DFT results

| Compound | Space group | System | Method | Remark | Result |
|---|---|---|---|---|---|
| ScPdZnAl | F-43m, #216 | (110) slab, 9.0 Å thick film | PBE | - | density of states within about 0.2 eV of the Fermi level 0.619 states/eV per atom |
| Si4CGe3 | Cm, #8 | (010) slab, 5.5 Å thick film | LDA | - | density of states within about 0.2 eV of the Fermi level 0.309 states/eV per atom |
| Ni2TlS2 | - | film with its surfaces parallel to the (101) planes, thickness ≈ 7 Å, Se substituted for the outermost S | WC | - | density of states within about 0.2 eV of the Fermi level 0.978 states/eV per atom |
| CaCo2As2 | I4/mmm, #139 | (101) slab, 11.0 Å thick film | LDA | - | density of states within about 0.2 eV of the Fermi level 0.758 states/eV per atom; largest spin moment on one atom 0.001 μB; spin polarisation near the Fermi level 8.76 % |
| hcp yttrium | P63/mmc, #194 | (10-11) slab, 13.6 Å thick film | PBE | - | density of states within about 0.2 eV of the Fermi level 2.133 states/eV per atom |
| CuIn2 | C2/m, #12 | (010) slab, 8.9 Å thick film | LDA | doubtful | density of states within about 0.2 eV of the Fermi level 0.427 states/eV per atom |
| TiCrSb2 | - | film with its surfaces parallel to the (10-10) planes, thickness ≈ 14 Å, P substituted for the outermost Sb | LDA | - | density of states within about 0.2 eV of the Fermi level 0.695 states/eV per atom; spin polarisation near the Fermi level 19.60 %; largest spin moment on one atom 2.512 μB |
| PbSnSe2Te | R3m, #160 | 2D form, 2-layer stack | optB86b-vdW | - | density of states within about 0.2 eV of the Fermi level 0.420 states/eV per atom |
| tantalum nitride | P63/mmc, #194 | (10-10) slab, 7.6 Å thick film | LDA | - | density of states within about 0.2 eV of the Fermi level 0.484 states/eV per atom |
| WSnO4 | Cmmm, #65 | (100) slab, 3.4 Å thick film | RPBE | - | density of states within about 0.2 eV of the Fermi level 0.736 states/eV per atom |
| B2 iron monoaluminide | - | (110) slab, 6.1 Å thick film | optB86b-vdW | - | density of states within about 0.2 eV of the Fermi level 1.309 states/eV per atom; spin polarisation near the Fermi level -69.82 %; largest spin moment on one atom 1.822 μB |
| Ni3In2Sb2 | C2/m, #12 | (001) slab, 5.0 Å thick film | LDA | - | density of states within about 0.2 eV of the Fermi level 0.620 states/eV per atom |